First-principles data

crystal & space group & functional & remark & result \\
\hline
Mo2AlRh & I4/mmm & MACE-MPA-0 (machine-learned potential) & doubtful: the cell is unstable against strain in DFT & single-crystal elastic constant C11 209.3 GPa; single-crystal elastic constant C12 281.5 GPa; single-crystal elastic constant C13 178.5 GPa; single-crystal elastic constant C33 293.2 GPa; single-crystal elastic constant C44 108.8 GPa \\
Al$_5$N$_4$Sb & I$\bar{4}$m2, #119 & PET-OMat-S (machine-learned potential) & - & single-crystal elastic constant C11 225.1 GPa; single-crystal elastic constant C12 50.12 GPa; single-crystal elastic constant C13 78.52 GPa; single-crystal elastic constant C33 145.4 GPa; single-crystal elastic constant C44 -0.04 GPa \\
Ga$_3$Ge & Fm$\bar{3}$m, #225 & DFT (PBEsol) & - & single-crystal elastic constant C11 56.77 GPa; single-crystal elastic constant C12 62.81 GPa; single-crystal elastic constant C44 11.89 GPa \\
CdBaO$_2$ & R$\bar{3}$m, #166 & SevenNet-l3i5 (machine-learned potential) & - & single-crystal elastic constant C11 110.3 GPa; single-crystal elastic constant C12 86.82 GPa; single-crystal elastic constant C13 58.89 GPa; single-crystal elastic constant C33 135.0 GPa; single-crystal elastic constant C44 28.24 GPa \\
AuLi$_2$H$_5$ & I4mm, #107 & DFT (PBEsol) & doubtful: the cell is unstable against strain in DFT & single-crystal elastic constant C11 64.34 GPa; single-crystal elastic constant C12 9.59 GPa; single-crystal elastic constant C13 16.02 GPa; single-crystal elastic constant C33 43.17 GPa; single-crystal elastic constant C44 -52.03 GPa \\
PdInAu & R$\bar{3}$m, #166 & MACE-MPA-0 (machine-learned potential) & doubtful: the cell is unstable against strain in DFT & single-crystal elastic constant C11 78.03 GPa; single-crystal elastic constant C12 129.1 GPa; single-crystal elastic constant C13 71.12 GPa; single-crystal elastic constant C33 126.8 GPa; single-crystal elastic constant C44 -16.08 GPa \\
Al$_2$Cu$_2$Ag & P3m1, #156 & EAM (force field) & - & single-crystal elastic constant C11 104.4 GPa; single-crystal elastic constant C12 108.3 GPa; single-crystal elastic constant C13 66.51 GPa; single-crystal elastic constant C33 123.7 GPa; single-crystal elastic constant C44 15.44 GPa \\
Pd$_5$Ge$_2$Si$_3$ & P4/mmm, #123 & PET-OMAD-S (machine-learned potential) & - & single-crystal elastic constant C11 164.3 GPa; single-crystal elastic constant C12 115.0 GPa; single-crystal elastic constant C13 110.8 GPa; single-crystal elastic constant C33 144.7 GPa; single-crystal elastic constant C44 -2.29 GPa \\